According to r2SCAN+D3(BJ), PtSSe (P3m1) (at a pressure of 2 GPa) has a lattice constant a of 3.641 Å, a lattice parameter c of 19.42 Å, a density ρ of 9.119 g/cm³, an average nearest-neighbor distance ⟨d_NN⟩ of 2.441 Å, a min. S–1NN distance of 2.405 Å and a longest S–neighbour distance in the first coordination sphere of 2.415 Å.
According to vdW-DF3-opt2, Sr2CaCo3Si6 (C2/m) has a theoretical band-gap energy of 0.00 eV.
At the LDA level, Ag2HgSnSTe3 (Cm) (remark: without LO-TO splitting) shows a maximum zone-center phonon frequency (no LO-TO splitting) of 290 cm⁻¹.
At the HISS+SOC level, Pb2CdI6 (P-31m) (at a pressure of 1.5 GPa) shows a theoretical band-gap energy of 2.54 eV.